DFT results

the RPA on the rivals' mixture (on r²SCAN's orbitals) gives BaMgO2 in #152 an energy above the rivals' mixture by the RPA of 67 meV per atom.

the RPA on the rivals' mixture (on r²SCAN's orbitals) gives Pt2ZnGa in #123 an energy above the rivals' mixture by the RPA of 26 meV per atom.